Computed values

Crystal & Symmetry & Method & ħω_p (intraband, unscreened) [eV] & Smallest principal Drude plasma energy ħω_p [eV] & Lowest plasmon energy [eV] & Solar absorptance at zero transmittance [%] & Luminous transmittance of a 10 nm thick film [%] & Hyperbolic spectral bandwidth Δ(ħω) [eV] \\
\hline
strontium silver antimonide (Sr$_3$Ag$_4$Sb$_4$) & No. 71 & r²SCAN+rVV10 & 2.19 & 0.77 & 12.06 & 59 & 26 & 0.29 \\